DFT results

| formula | symmetry | case | method | remark | result |
|---|---|---|---|---|---|
| Li3AgLu4Se8 | P-3m1 | - | AM05 | - | theoretical band gap 1.13 eV |
| O6Pb2SnZr | Pmm2, #25 | (001) biaxial strain, ε = +2% | WC | doubtful | hole mass (harmonic mean over directions) 1.746 m_e |
| Fe2In3 | P-3m1, #164 | (0001) biaxial strain, ε = +1% | PET-OMat-S (machine-learned potential) | - | energy relative to the unstrained cell 1.898 meV/atom; mean in-plane stress, positive in tension 1.536 GPa |
| Ni2Pt7 | Fmmm, #69 | - | DFT-LDA | - | magnetic moment 0.26 μB/atom |
| Ir3MoTi4 | I4/mmm, #139 | - | PET-OMat-S (machine-learned potential) | - | formation energy -0.80 eV/atom |
| Mo4Ti5 | P-3m1, #164 | (10-10) biaxial strain, ε = -1.2% | HSE03 | - | theoretical band gap 0.00 eV |
| Al2CoNb | I4/mmm, #139 | moments aligned ferromagnetically | DFT (PBEsol) | - | magnetic moment 0.18 μB/atom |
| AlBiMg2O6 | R3, #146 | (0001) biaxial strain, ε = -0.8% | HSEsol | - | theoretical smallest direct gap 3.325 eV |
| Be2Mg3Se2Te3 | R3m, #160 | - | SCAN+rVV10 | - | volume 26.1 Å³/atom |
| MnSb2Ti | P-3m1, #164 | parallel spins | DFT (PBEsol) | - | volume 20.0 Å³/atom |
| BaBiCa | P4/nmm, #129 | in the BaCaSb lattice | hybrid DFT (HSE06) | - | theoretical band gap 0.00 eV |
| Ta2Au | C2/m | - | r²SCAN+rVV10 | - | density of states within about 0.2 eV of the Fermi level 0.761 states/eV per atom |